Computed values

Calculations on Ta(HI)(NH)I4_ad on N-term. ε-TaN(10-11) with rev-vdW-DF2 (remark: some starts fell apart, so it may be short-lived) yield a d_min(I–Ta), adsorbate I to surface Ta of 2.95 angstrom, a d_min(N–Ta), adsorbate N to surface Ta of 2.13 angstrom, a d_max(Ta-I) within the adsorbate of 3.13 angstrom, a d(I–H) in the adsorbate of 1.66 angstrom, a d(Ta–N) in the adsorbate of 1.97 angstrom and a d(Ta–H) in the adsorbate of 2.13 angstrom.